Calculated properties

Q: What does r2SCAN meta-GGA give for elemental rhodium [No. 225] (under uniaxial strain perpendicular to (100), in-plane lattice parameters fixed) (remark: run without spin, though a magnetic state lies lower at the highest stress; past the first instability in r2SCAN)?
A: The length of the most stretched Rh–Rh bond at 30% tensile strain is 3.116 Å.